Simulation summary

DFT-HSE06 predicts that a Cd_In-Cd_In pair in zinc-blende InP (F-43m, #216) (charge -1, spin 1/2, about C2v symmetry, nucleus: P with 2 In at 2.52 Å and 2 Cd at 2.60 Å, with the most spin) (remark: probably depends on the cell's size; the isotropic part lacks core polarization) has an eigenvalue of A(³¹P) closest to zero of -70.0 MHz, a middle principal phosphorus-31 HFC value by magnitude of -72.5 MHz and a ³¹P HFC A_zz (principal value of largest magnitude) of 277 MHz.

DFT-HSE06 predicts that N on P's site next to O on P's site in zinc-blende GaP (F-43m) (charge 0, spin 1/2, about Cs symmetry, nucleus: P with 4 Ga at 2.35 to 2.43 Å, 2.43 Å from the atom with the most spin, mean of 2 alike) (remark: the isotropic part lacks core polarization) has an eigenvalue of A(³¹P) closest to zero of 123 MHz, a middle principal phosphorus-31 HFC value by magnitude of 126 MHz and a ³¹P HFC A_zz (principal value of largest magnitude) of 186 MHz.

DFT-HSE06 gives a B_C-P_Si pair in 4H-SiC (4H polytype, charge +1, spin 1/2, on the quasi-cubic site of C and the quasi-cubic site of Si, about C1 symmetry, nucleus: P with 3 C at 1.82 Å and 1 B at 1.87 Å, part of the defect, 1.87 Å from the atom with the most spin) (remark: the isotropic part lacks core polarization) an eigenvalue of A(³¹P) closest to zero of -41.4 MHz, a middle principal phosphorus-31 HFC value by magnitude of -43.4 MHz and a ³¹P HFC A_zz (principal value of largest magnitude) of -46.4 MHz.